| Crystal | Space group | System | Functional | Remark | Result |
|---|---|---|---|---|---|
| CrPS3 | C2/m | - | optB88-vdW | - | N(E) within ~0.2 eV of E_F 0.370 states/eV per atom; spin polarisation of the electronic states near the Fermi level -20.64 %; maximum atom-resolved spin moment 2.733 μB |
| MgPbN2 | P3m1, no. 156 | at p = 12 GPa | PBEsol | - | V/N 13.9 A^3/atom |
| CoIrAl2 | P4/mmm, no. 123 | - | LDA | - | N(E) within ~0.2 eV of E_F 0.385 states/eV per atom; average v_F 3.414 10⁵ m/s; maximum atom-resolved spin moment 0.000 μB |
| Ni3Al4 | C2/m | - | PBE | doubtful: it includes the strain energy of another functional's geometry | formation energy from the elements -0.38 eV per atom |